Computed values

At the G0W0@r²SCAN + r²SCAN relaxation energies level, a Ru(Ta) center in B-O5Ta2 (remark: less sure for a partly filled d or f shell; the host's gap is unsure; not converged with the cell's size; not checked against measurements) shows a triple acceptor level (−3/−2) above E_v of 3.88 eV.

At the ωB97X-D3(BJ) level, gaseous CBrI (name: bromoiodomethylene) shows an ω_harm (mode 1 of 3, numbered by increasing wavenumber) of 163 cm^-1, an ω_harm (mode 2 of 3, numbered by increasing wavenumber) of 552 cm^-1 and an ω_harm (mode 3 of 3, numbered by increasing wavenumber) of 699 cm^-1.

At the PBEsol on rescaled r²SCAN geometries level, a free-standing wire, 0.77 nm across and running along [100], of orthorhombic NiSi (nickel silicide) in Pnma (20 atoms per unit cell, composition Ni10Si10, T = 300 K, transport along the wire axis) (remark: not checked against measurements; partly reconstructed from the ideal cut) shows a ballistic conductance for a Fermi level shift of -0.2 eV of 2.54 G₀, a ballistic conductance for a Fermi level shift of -0.1 eV of 1.68 G₀, a ballistic conductance for a Fermi level shift of +0.1 eV of 2.98 G₀ and a ballistic conductance for a Fermi level shift of +0.2 eV of 2.92 G₀.

At the r²SCAN with HSE06 band edges level, a Hf(C) center in 4H-CSi (2b site, CN = 4 (Si), d_avg = 1.88 Å) shows a ZPL (h⁺ capture at q = +1) of 2.00 eV, a relaxation energy for hole capture in charge state +1 of 0.29 eV, a mean phonon energy of the q → q + 1 hole-capture transition with q = +1 of 81 meV, a lower bound on the Huang–Rhys factor S for hole capture in charge state +1 of 3.7, a classical nonradiative hole-trapping barrier (defect charge +1 before capture) of 2.46 eV and a free-to-bound emission linewidth at 300 K (hole capture in charge state +1) of 0.38 eV.

At the r²SCAN on r²SCAN+rVV10 geometries level, a surface Ru atom (bonded to H, 6 Al and 4 Ru, and to Ge of the adsorbate; 0.1 Å above the adsorbate-free surface's top heavy atom; one of 2 alike) beside reacted GeH4 (split into GeH2 (on Ru) and 2 × H (on Ru)) on clean RuAl(110) surface (surface concentration Γ = 1.00 nm⁻²) (remark: other products may be lower) shows a Bader effective charge of ruthenium in the ground state of -1.63 e and an atoms-in-molecules (AIM) charge on Ru with the core vacancy present and its charge counted of -1.52 e.

At the r²SCAN+rVV10 level, the reaction P-O + HF → P-F + H-O of one molecule with one P-O bond in borophosphosilicate glass with three B and two P to 14 Si (modelled as Si28B6P4O75) (at one 1.56 Å bond picked as typical, with the attacked P bonded to 4 O, and the leaving O to 1 P and 1 Si at an angle of 151° to the bond, before the molecule comes) (remark: the glass is a bond-switching model) shows a Bader charge on the attacked P atom of 3.76 e and a Bader charge of the leaving oxygen of -1.60 e.

At the HSE06 ΔSCF on r²SCAN geometries level, a C(B) center in c-BN (charge +1, atom: B with 4 N at 1.55 to 1.60 Å, 2.6 Å from the defect) (remark: such values missed their lab check, which had only other elements) shows a ΔBE(B 1s) vs. defect-free bulk of 0.82 eV.

According to optB88-vdW//r²SCAN+rVV10, (cyclopentadienyl)indium adsorbed on amorphous SiO2 with 4.1 OH/nm² (supercell area of 1.45 nm²) (remark: not checked against measurements; one patch of a glass that a learned potential made; the reference surface relaxed to a lower form; the slab has a lower form) has an adsorption energy for molecular (undissociated) adsorption, negative if favourable of -1.02 eV.

According to PBE0-D3(BJ), the gas-phase reaction Hf(NEtMe)4 + H2S → Hf(NEtMe)3(SH) + HNEtMe (remark: not checked against measurements) has a ΔrH(298 K) of -47.9 kJ/mol and an entropy of reaction, ΔS_rxn (T = 298 K, P = 1 bar) of 28 J/(mol K).

At the DFT (PBEsol) level, anatase TiO2 co-doped with 1 La and 1 Ta on Ti sites per 8 formula units (lowest-energy config. found, stress = 0, SG P1, ideal anatase axes, a ≤ b, single domain, const. strain, T = 0 K) (remark: the same calculation in r2SCAN+rVV10 missed its lab check; the cell is polar, so this may be a frozen ferroelectric's response) shows a lowest principal static dielectric constant of 25.3, a principal static dielectric constant ε_2 (ε_1 ≤ ε_2 ≤ ε_3) of 47.8 and a highest principal value of the static permittivity tensor of 52.8.

At the transition-state theory on rev-vdW-DF2//r²SCAN+rVV10 level, (3-aminopropyl)triethoxysilane adsorbed on amorphous Si3N4, surface groups: 4.3 NH2/nm² + 4.3 NH/nm² (supercell area of 1.16 nm²) (remark: not checked against measurements; crowded by its periodic images; one patch of a glass that a learned potential made; the slab has a lower form) shows an E_a(molecular desorption, 250 °C) in the Arrhenius rate law of 1.13 eV, a lg(k_des/s⁻¹), molecular desorption, T = 150 °C of 7.2, a lg(k_des/s⁻¹), molecular desorption, T = 250 °C of 9.8, a lg(k_des/s⁻¹), molecular desorption, T = 350 °C of 11.5 and a lg(k_des/s⁻¹), molecular desorption, T = 450 °C of 12.8.

At the r2SCAN meta-GGA level, the W/Ti3SiN4/W via interface, bcc (110) on both sides, with ≈10 Å of melt-quenched Ti3SiN4 (lowest-E of 3 small models, layers in order from the bottom up, parallel close-packed rows) (remark: this method missed its lab check; a learned potential made the glass) shows a rigid work of separation at the weakest rigid cut of 4.01 J m-2, a relaxed work of separation at the weakest rigid cut of 2.43 J m-2, a W_sep (rigid), lower W to Ti3SiN4 of 6.87 J m-2 and a rigid W_sep at the Ti3SiN4/upper W interface of 5.84 J m-2.

At the LAK on r²SCAN geometries level, an O atom (bonded to 2 In and 2 Zn; 3.68 Å from the defect) at an O vacancy holding one H (charge +1; as H on metal; the missing O was bonded to 2 In, 1 Ga and 1 Zn; nearest metals Zn at 2.1 Å, Ga at 2.2 Å, In at 2.6 Å, In at 2.7 Å and Ga at 3.3 Å) in amorphous InGaZnO4 of low density (4.75 g/cm³) (remark: such values missed their lab check; a learned potential made the glass) shows a NQCC C_Q for ¹⁷O of 2.23 MHz.

According to LAK on r²SCAN geometries, a Zn atom (bonded to 4 O; 4.00 Å from the defect) at an O vacancy holding one H (charge +1; as H on metal; the missing O was bonded to 1 Ga and 3 Zn; nearest metals Zn at 1.5 Å, Zn at 2.1 Å, Zn at 2.1 Å, Ga at 2.4 Å and Zn at 3.4 Å) in amorphous GaZnO_x (Ga/Zn = 1/5) (remark: such values missed their lab check; a learned potential made the glass) has a ⁶⁷Zn quadrupole coupling C_Q (eQV_zz/h) of 30.8 MHz.

At the optB88-vdW//rev-vdW-DF2 level, CHOH on Cl-precovered Mo(110) (8.9 Cl/nm²) (A = 1.12 nm²) (remark: the same calculation in rev-vdW-DF2 missed its lab check on clean surfaces; an adsorbed state may be short-lived) shows an adsorption energy difference from the bare surface (positive if weaker) of 1.32 eV.

According to r²SCAN+rVV10, a free-standing (101) slab of polar orthorhombic (Pca21) Hf0.5Zr0.5O2 with 8 cation layers ([001] polar axis, Hf and Zr on alternating atomic planes, H2O adsorbed on both surfaces at 3 per 37 Å² each) (remark: not checked against measurements; it may have no barrier to the lower form; only metastable) has an average cation Bader charge in cation layer 7 (counted from the positive polar surface) of 2.68 e and an average cation Bader charge in cation layer 8 (counted from the positive polar surface) of 2.69 e.

At the DFT (PBEsol) level, monoclinic HfO2 (P21/c) alloyed with Ca and Nb at 3.12% and 6.25% of the metal sites, respectively (zero pressure, one Hf29Nb2CaO64 SQS) (remark: not checked against measurements) shows a ⟨ε_∞⟩ of 5.06.

At the r²SCAN on r²SCAN+rVV10 geometries level, an S atom (in F3S; bonded to 3 F, and to Ru of the surface) of reacted SF4 (split into F3S (on Ru) and F (on Ru)) on O-precovered Ru(0001) (0.25 ML, hcp sites, 2×2) (surface concentration Γ = 0.99 nm⁻²) (remark: other products may be lower) shows a Bader effective charge of sulfur in the ground state of 2.00 e, an atoms-in-molecules (AIM) charge on S with the core vacancy present and its charge counted of 1.32 e and a Bader electrons gained by the adsorbate upon core-hole creation (overestimates the charge transfer) of 1.09.

According to HSE06-D3(BJ)//r²SCAN+rVV10, acetylacetone (enol) adsorbed on monoclinic ZrO2(-111), hydroxylated (4.5 bridging OH per nm²) (supercell area of 1.33 nm²) (remark: not checked against measurements) has an adsorption energy for molecular (undissociated) adsorption, negative if favourable of -1.25 eV.

According to DFT (PBEsol), o-Hf0.5Zr0.5O2 (Pca2₁, polar) (epitaxially strained to the (111) plane of the polar phase at 0% biaxial strain, in its own lowest-energy orientation, single Hf16Zr16O64 SQS) (remark: not checked against measurements) has an energy above the polar Pca2_1 film of 0.0 meV per formula unit.

At the HSE06 on r²SCAN geometries level, an O atom (bonded to 3 Ga; 2.91 Å from the defect) at an O vacancy holding one H (charge +1; as H on metal; the missing O was bonded to 3 Ga; nearest metals Ga at 1.7 Å, Ga at 2.0 Å, Ga at 2.0 Å, Ga at 2.9 Å and Ga at 3.1 Å) in non-crystalline Ga2O3 (remark: such values missed their lab check; a learned potential made the glass) shows a NQCC C_Q for ¹⁷O of 5.67 MHz.

At the r²SCAN on HSE06 geometries level, a Fe(In) center in cubic In2O3 (charge +1, spin 2, on the In site with 6 O at a mean 2.19 Å, about C2 symmetry, nucleus: In with 6 O at 2.12 to 2.39 Å, 3.85 Å from the atom with the most spin, mean of 2 alike) (remark: the isotropic part lacks core polarization) shows an isotropic hyperfine coupling constant a_iso for ¹¹⁵In of 4.50 MHz and an axial component of the ¹¹⁵In hyperfine tensor, (A∥ − a_iso)/2 of 0.75 MHz.

At the r²SCAN+rVV10 level, substitutionally doped 2H-MoS2 (P63/mmc, V on Mo, site fraction 12.5%, N_V = 2.3×10²¹ cm⁻³) (bulk layered crystal, periodic array of neutral dopants, at the undoped r2SCAN+rVV10 lattice, site symmetry -6m2) (remark: not checked against measurements) shows an average V nearest-neighbor distance of 2.350 angstrom, an off-centre displacement of vanadium of 0.00 angstrom and a mean NN distance d_NN of the replaced atom (undoped host) of 2.405 angstrom.

According to RPBE, LiTaO3 in R3c (LiNbO3-type structure, in shear on (01-12) along [0-111], other stresses relaxed) has a τ_true(γ = 14%) of 8.17 GPa.

According to ωB97X-D3(BJ), an intermediate of the gas-phase ligand exchange Mo(CH2CHCH2)Cp(CO)2 + BH3 → MoHCp(CO)2 + BH2CH2CHCH2 (singlet state, old and new bonds both present) has a S − S(separated reactants) at 298 K and 1 bar of -159.7 J/(mol K), an internuclear distance R(Mo–B) of the additional bond between the two reactant fragments of 2.84 angstrom, a Mayer bond order of the additional Mo–B bond between the two reactants of 0.21 and a Hirshfeld charge of the first reactant fragment of 0.30 e.

According to r2SCAN meta-GGA, a C(Be) center in bromellite (BeO) (q = -4, C displaced from the lattice site on relaxation, similar to a vacancy–interstitial complex) has an off-center displacement of C of 1.72 angstrom.

According to PBEsol (partly with r²SCAN force constants) + T-matrix and Boltzmann transport, a Sn(As) center in GaAs (gallium arsenide) (q = -1, n_def = 1 × 10²⁰ cm⁻³, no scattering by free carriers) (remark: the same calculation in r2SCAN missed its lab check on dopants that give free carriers; the defect's scattering is probably a little low) has a phonon thermal conductivity at 300 K with defect-induced force-constant changes but no mass difference of 29.3 W m⁻¹ K⁻¹.

According to ωB97M-V//r²SCAN+rVV10, the reaction HfCl* + F* + HCl(g) → HfCl2* + HF(g) at the added Hf atom (originally bonded to 6 F) on HfF4(100) with an extra HfF4 formula unit (cell area 1.52 nm²) (remark: not checked against measurements) has a ligand uptake energy (negative = exothermic) of 0.23 eV.

According to HSE06 (relaxed in HSE06), an O vacancy capturing one H in amorphous In-Ga-O (In:Ga = 1:5) (Fermi energy set to the CBM, with respect to ½O2 and ½H2) (remark: a learned potential made the glass; not checked against measurements; some of its traps are shallow in r2SCAN, and may ionise in a larger cell) has a standard deviation of the site-dependent formation energy for the charge state q = -1 of 0.38 eV.

According to r²SCAN-D4//PBE0-D3(BJ), the gas-phase reaction Al(CH3CH(CH2)CH3)2(Me-amd) → Al(CH3CH(CH2)CH3)2 + Me-amd (Me-amd: N,N'-dimethylacetamidinate) (remark: not checked against measurements) has a heat of reaction, ΔH, at 298 K of 475.5 kJ/mol.

According to DFT (PBEsol), monoclinic Hf0.5Zr0.5O2 (P21/c) alloyed with Y and Ta at 6.25% and 6.25% of the metal sites, respectively (epitaxially strained to the (001) plane of the polar phase at 0% biaxial strain, in its own lowest-energy orientation, single Hf14Zr14Y2Ta2O64 SQS) (remark: not checked against measurements) has an average clamped static dielectric constant of 19.9, an ε_⊥ at constant strain (long axis ∥ film normal, twofold axis in the film plane) of 16.4, a ⟨ε_∞⟩ of 5.17, a minimum principal value of the static relative permittivity tensor at fixed strain of 16.1, an intermediate principal low-frequency dielectric constant at constant strain, ionic plus electronic of 21.3 and a maximum principal static dielectric constant, strain-clamped of 22.2.

At the B3LYP-D4/C-PCM level, the second transition state in the aqueous cleavage of the Si-O bond of Si(OSiH3)2(OH)-OSiH3 (a cluster model of SiO2) by water (helped by F⁻) (3 further explicit waters, etchant at 1 mol/L, associative path; at this point: 2 H transfers) shows a d(Si–O) for the bond to the leaving group of 1.679 angstrom and an absolute value of the imaginary frequency of 544 cm^-1.